Calculated properties

When AlCr$_2$VO$_6$ in R3 is calculated with HSE06, the HSE06 bulk modulus is 241 GPa, the shear modulus (HSE06) is 110 GPa and the modulus of elasticity (HSE06) is 288 GPa. We ran HSE06 on BaPbScTaO$_6$ in R3m and found that its HSE06 bulk modulus is 137 GPa, its shear modulus (HSE06) is 78 GPa and its modulus of elasticity (HSE06) is 196 GPa.